Computed values

r2SCAN gives an O atom (bonded to 1 Ga and 3 Zn; to 1 Ga and 2 Zn without the defect; 3.73 Å from the defect) at an O vacancy holding two H (charge 0; as two H on metals; the missing O was bonded to 1 In, 1 Ga and 2 Zn; nearest metals Ga at 1.9 Å, Zn at 2.1 Å, Zn at 3.1 Å, In at 3.3 Å and In at 3.4 Å) in amorphous InGaZnO4 (cooled at 270 K/ps) (remark: such values missed their lab check; a learned potential made the glass; includes a lasting rearrangement of the glass) a ¹⁷O QCC (C_Q) of -3.82 MHz and an asymmetry ηQ of the quadrupole coupling tensor of 0.45.